Calculated properties

We ran DFT (PBE) on TeSe$_{2}$ in No. 96 (+1% isotropic strain within the (110) plane) and found that its cell volume per atom is 32.7 Å3/atom.
We ran DFT (PBE) on cubic ReO3 in Pm-3m and found that its mean Fermi velocity ⟨v$_{F}$⟩ is 8.545 10⁵ m/s.
When YReOs2Si2 in Cmmm is calculated with PET-OMat-S (machine-learned potential), the Voigt–Reuss–Hill shear modulus is 67.44 GPa, the VRH Young's modulus is 183.1 GPa, the VRH Poisson's ratio is 0.357, the polycrystalline longitudinal sound velocity is 5.052 km/s, the transverse acoustic velocity v$_{T}$ in polycrystalline form is 2.380 km/s and the Debye characteristic temperature from elastic data is 313.0 K.
We ran DFT (PBE) on Co$_{2}$Mn$_{2}$N in No. 65 (uniaxial strain ε = +1.5% along [100]) and found that its calculated band gap E$_{g}$ is 0.00 eV.
When a nanosheet of WTaSe$_{4}$ (uniaxial ΔL/L$_{0}$ = +0.5% along the in-plane direction orthogonal to a shortest lattice vector) is calculated with PW91, the average DOS within approximately ±0.2 eV of the Fermi level is 0.515 states/eV per atom.
We ran DFT-LDA on Nb$_{2}$Ti$_{3}$N$_{5}$ in No. 166 (at p = 12 GPa) and found that its cell volume per atom is 9.3 Å3/atom.
When PbBaPI in No. 25 is calculated with DFT (PBE), the lattice constant a is 4.400 angstrom, the lattice constant b is 5.235 angstrom, the lattice constant c is 8.448 angstrom, the crystallographic density D$_{x}$ is 4.287 g/cm3 and the average nearest-neighbor distance is 2.992 angstrom.
When AlCuC$_{2}$O$_{6}$ in No. 148 (-0.75% isotropic strain within the (0001) plane) is calculated with MACE-MPA-0 (machine-learned potential), the cell volume per atom is 9.7 Å3/atom.
We ran SevenNet-0 (machine-learned potential) on WNbO$_{5}$ in No. 38 (+2.4% (001) biaxial strain, out-of-plane dimension fixed) and found that its strain energy per atom is 21.99 meV per atom and its average in-plane stress (tensile positive) is 9.742 GPa.
We ran DFT (PBE) on Mn$_{2}$PBr in No. 8 and found that its shortest P–X distance (X in the first shell) is 2.327 angstrom and its distance from P to its farthest first-shell neighbor is 2.473 angstrom.
When AgAs$_{2}$ in No. 58 is calculated with DFT (PBE), the cell volume per atom is 23.0 Å3/atom.
When Sn$_{3}$PbBa$_{2}$O$_{9}$ in No. 123 (uniaxial strain ε = +2% along [100]) is calculated with DFT (PBE), the electron effective mass is 0.18 mₑ.